crystal, space group, method, real part of the relative permittivity at 633 nm, ε″(633 nm)
Sc6CuSe2, P-62m, DFT-r2SCAN, -0.74, 16
Ca8RhAg2, C2/m, DFT-r2SCAN, -6.7, 8.3
RuAlSi, P-1, DFT-r2SCAN, 19, 11
Mg3In6Ga2, I4/mmm, DFT-r2SCAN, -19, 42